At the r²SCAN level, WFe$_{2}$Ni (#123) (biaxial ε$_{∥}$ = -0.8%, (001) plane) shows a V/N of 11.8 Å³ per atom.
According to r²SCAN, Ir$_{3}$Ni$_{2}$Cu (#156) has a ρ of 16.29 g/cm^3, an avg. NN distance r$_{NN}$ of 2.556 Å, an a of 2.676 Å, a c-axis lattice parameter of 12.45 Å and an average nearest-neighbor distance at the 12-coordinate Ir site of 2.648 Å.
According to r²SCAN, Pb$_{2}$ZrSnO$_{6}$ (#25) has a ΔE$_{f}$ of -2.15 eV/atom.
At the PET-OMat-S (machine-learned potential) level, Ir$_{3}$CuN (#221) (remark: without LO-TO splitting) shows a top zone-centre optical mode of 317 1/cm.
According to PBEsol, BaCuSF (#129) has a static dielectric constant κ of 13.8.
According to PBEsol, Ga$_{5}$As$_{2}$Sb$_{3}$ (#166) (in the In$_{5}$As$_{2}$Sb$_{3}$ lattice) has a density of states N(E) averaged over approximately E$_{F}$ ± 0.2 eV of 0.585 states/eV per atom.
According to OFR2, Hf$_{2}$Ti$_{2}$PdCu (#65) (biaxial ε$_{∥}$ = -3.6%, (001) plane) has a calculated energy gap of 0.00 eV.
According to HSE06, In$_{4}$GeS$_{3}$ (#139) has a calculated energy gap of 0.00 eV.
At the rev-vdW-DF2 level, Ge$_{3}$Bi$_{2}$Te$_{6}$ (#160) shows a calculated energy gap of 0.00 eV. Experimentally, Ge3Bi2Te6 (R-3m) has a band gap of 0.24 eV (0 K).
At the PBEsol0 level, Pb$_{3}$Sn$_{2}$ZnS$_{6}$ (#12) shows a V/N of 23.6 Å³ per atom.
At the LDA level, Ba$_{2}$Mg$_{4}$Au$_{2}$ZnCd (#99) (remark: doubtful) shows a density of states N(E) averaged over approximately E$_{F}$ ± 0.4 eV of 0.567 states/eV per atom.
According to PET-OMat-S (machine-learned potential), LaCoH$_{5}$ (#71) has a ΔE$_{f}$ of -0.42 eV/atom.
According to PBEsol, MgY$_{2}$HfO$_{6}$ (#146) (remark: doubtful) has a hole eff. mass (directional harmonic avg.) of 1.428 mₑ.
According to PBEsol+DMFT, VMoS$_{2}$Se$_{2}$ (#160) has a largest screened d-shell local moment in the paramagnetic phase of 0.533 μ_B, a largest instantaneous d-shell magnetic moment of 1.845 μ_B and a quasi-particle mass in units of the bare band mass of 1.508.
According to AM05, La$_{3}$Au$_{2}$ (#139) (remark: doubtful: it includes the strain energy of another functional's geometry) has a ΔE$_{f}$ of -0.56 eV/atom.
At the rVV10 level, C$_{8}$H$_{6}$N$_{2}$S$_{6}$ (#14) shows a softest optical mode frequency at q = 0 (negative if unstable) of 24.20 1/cm.